Q: What does PBEsol ΔSCF on r2SCAN+rVV10 geometries give for a surface Ti atom (bonded to 5 O, and to O of the adsorbate; 1.5 Å below the adsorbate-free surface's top heavy atom) beside the adsorbed product of the step O-Ti(OMe)3* + H2O → O-Ti(OH)(OMe)2* + MeOH (earlier: Ti(OMe)4 monomer binds at O-H and loses OMe as MeOH) on hydroxylated anatase TiO₂(001) slab with 4.7 terminally bound OH per nm² of surface (coverage 0.78 per nm²) (remark: its lab check passed, but had no case like this; the real surface's full reconstruction is left out; its calibration, in a metal, may not carry over; the product may have lower forms; less sure for a transition metal in a compound)?
A: The Ti 2p3/2 core ionization energy (relative to the vacuum level of the surface with no adsorbate, calibrated using one experimental peak) is 462.96 eV.

Q: What does RPBE ΔSCF on r2SCAN+rVV10 geometries give for a surface Ti atom (bonded to 5 N, and to F of the adsorbate; 0.1 Å below the adsorbate-free surface's top heavy atom; one of 2 alike) beside intact adsorbed CH2F2 on TiN(100) (clean surface) (coverage 0.86 per nm²) (remark: its lab check passed, but had no case like this; its calibration, in a metal, may not carry over)?
A: The Ti 2p3/2 core-level binding energy (CLBE, Fermi-level reference, aligned to one measured peak) is 454.81 eV.

Q: What does r2SCAN ΔSCF give for a Ti atom (bonded to 3 O at 1.85 to 2.17 Å, 3 N at 2.05 to 2.63 Å and 1 F at 2.47 Å; bonded to the added F; 0.9 Å outside the electrode's outer plane) at interstitial F (0.6 Å outside the electrode's outer plane) in a stack of (010)-oriented monoclinic HfO₂ between two (001)-oriented TiN electrodes with O added at an areal density of 7.5 nm⁻² (remark: atoms' shifts narrowly missed their lab check; one small model of the interface; includes a wider rearrangement of the stack; atoms move off their sites)?
A: The Ti 2p3/2 core-electron binding energy (CEBE) from the Fermi level, with one-line calibration to experiment is 456.40 eV and the Ti 2p binding energy shift with respect to the average peak position within the electrode without the defect is 1.25 eV.

Task: estimate the RPBE ΔSCF on r2SCAN+rVV10 geometries result for a surface Ti atom (bonded to 8 Si, and to C of the adsorbate; 0.1 Å below the adsorbate-free surface's top heavy atom; one of 2 alike) beside reacted CF2 (split into CF (on Si and Ti) and F (on Ti)) on clean C54-TiSi₂(001) (coverage 0.64 per nm²) (remark: its lab check passed, but had no case like this; the thin slab distorts; the surface is metastable, as it has a lower form; its calibration, in a metal, may not carry over; other products may be lower).
Answer: Ti 2p3/2 core-level binding energy (CLBE, Fermi-level reference, aligned to one measured peak) 453.79 eV

Q: What does PBEsol ΔSCF on r2SCAN+rVV10 geometries give for a Ti atom (bonded to 4 N, and to O of the surface) of intact adsorbed Ti(NMe2)4 on ZrO₂(1̄11) (monoclinic, hydroxylated, bridging OH at 4.5 nm⁻²) (coverage 0.75 per nm²) (remark: its lab check passed, but had no case like this; its calibration, in a metal, may not carry over; a bond of the surface opens; less sure for a transition metal in a compound)?
A: The Ti 2p3/2 core ionization energy (relative to the vacuum level of the surface with no adsorbate, calibrated using one experimental peak) is 460.61 eV.